First-principles data

We ran r²SCAN+U+rVV10 on V$_{2}$O$_{5}$ (Pnma) and found that its energy of formation is -2.25 eV per atom. Experiment gives V2O5 (Pmmn) a formation enthalpy of -373 kcal/mol (298 K).
We ran DFT (r2SCAN) on Mn$_{2}$TaB$_{4}$ (Immm) and found that its energy of formation is -0.60 eV per atom.
We ran DFT (r2SCAN) on Os$_{4}$Re$_{3}$W$_{2}$B (P-6m2) (non-spin-polarized) and found that its energy of formation is 0.00 eV per atom.
When Cs$_{2}$AgWS$_{5}$H (Pmm2) is calculated with hybrid DFT (HSE06), the energy of formation is -0.71 eV per atom.
When Cd$_{3}$TeO$_{5}$ (P-1) is calculated with r²SCAN+rVV10, the energy of formation is -1.23 eV per atom.
When Ba3Mo2As4 (Cm) is calculated with DFT (r2SCAN), the energy of formation is -0.94 eV per atom.
We ran r²SCAN+rVV10 on CrPoBr (P21/m) and found that its energy of formation is -0.61 eV per atom.
We ran DFT (r2SCAN) on Zn$_{2}$CuO$_{3}$ (Cc) and found that its energy of formation is -1.22 eV per atom.
We ran r²SCAN+U on FeZnBaF$_{7}$ (P2$_{1}$/c) and found that its energy of formation is -3.14 eV per atom.
We ran r²SCAN+rVV10 on GaP$_{3}$N$_{6}$ (P1) and found that its energy of formation is -0.57 eV per atom.
When V$_{3}$MnCu$_{2}$S$_{8}$ (R-3m) is calculated with r²SCAN+rVV10, the energy of formation is -0.98 eV per atom.
We ran DFT (r2SCAN) on Mn3Zn2Ge5 (P3) and found that its energy of formation is -0.01 eV per atom.
We ran DFT (r2SCAN) on Cu2HfO3 (P4/nmm) and found that its energy of formation is -1.88 eV per atom.
When TcOsTe$_{4}$ (P2$_{1}$/c) is calculated with DFT (r2SCAN), the energy of formation is -0.12 eV per atom.
We ran DFT (r2SCAN) on SnSc$_{2}$Ge (P2$_{1}$/m) and found that its energy of formation is -0.76 eV per atom.
We ran DFT (r2SCAN) on Mo$_{2}$WN (C2/m) and found that its energy of formation is -0.23 eV per atom.
We ran r²SCAN+U on Sc$_{2}$MgSiO$_{6}$ (Pbcm) (non-spin-polarized) and found that its energy of formation is -3.46 eV per atom.
We ran DFT (r2SCAN) on Be$_{7}$Si$_{2}$O$_{11}$ (Pna2$_{1}$) and found that its energy of formation is -2.93 eV per atom.
We ran DFT (r2SCAN) on Ga2Ti7O6 (C2/m) and found that its energy of formation is -2.35 eV per atom.
When LiLa2MnO6 (R-3) is calculated with r²SCAN+U, the energy of formation is -2.85 eV per atom.
We ran DFT (r2SCAN) on GaCu$_{3}$O$_{6}$ (C2/m) and found that its energy of formation is -0.91 eV per atom.
When NiZnLa$_{2}$S$_{6}$ (Pc) is calculated with r²SCAN+rVV10, the energy of formation is -1.50 eV per atom.
We ran DFT (r2SCAN) on CuAl3O6 (P-3m1) and found that its energy of formation is -2.54 eV per atom.
When PtIr$_{2}$RuW (P4/nmm) is calculated with DFT (r2SCAN), the energy of formation is -0.14 eV per atom.
When CrMnAlSi3 (Amm2) is calculated with DFT (r2SCAN), the energy of formation is -0.25 eV per atom.
When GaTi4N3 (P63/mmc) is calculated with DFT (r2SCAN), the energy of formation is -1.65 eV per atom.
When AlGa$_{3}$Li$_{4}$Ge$_{4}$ (P6$_{3}$mc) is calculated with DFT (r2SCAN), the energy of formation is -0.31 eV per atom.
When CuHfF2 (P-4) is calculated with DFT (r2SCAN), the energy of formation is -2.49 eV per atom.
When Zn$_{2}$FeHf (R-3m) is calculated with DFT (r2SCAN), the energy of formation is -0.07 eV per atom.
We ran r²SCAN+rVV10 on NbAs$_{3}$O$_{3}$ (P-1) (non-spin-polarized) and found that its energy of formation is -1.53 eV per atom.
We ran DFT (r2SCAN) on Zr$_{2}$AlMn$_{2}$YN$_{6}$ (Cm) and found that its energy of formation is -1.37 eV per atom.
We ran DFT (r2SCAN) on Al$_{5}$CaP$_{3}$ (Pm) and found that its energy of formation is -0.62 eV per atom.